Calculated properties

tetragonal CaSn₃SeS₃ [P4/mmm] by DFT-LDA (remark: doubtful: it includes the strain energy of another functional's geometry) → energy of mixing from CaSn3Se4 and CaSn3S4 in the Pm-3m structure 12.91 meV/atom